{"formula": "AgKO2", "sg": "No. 15", "case": "(001) in-plane biaxial strain of +0.5%", "xc": "r²SCAN+D4", "remark": "without LO-TO splitting", "maximum zone-center phonon frequency (no LO-TO splitting) [cm^-1]": 598}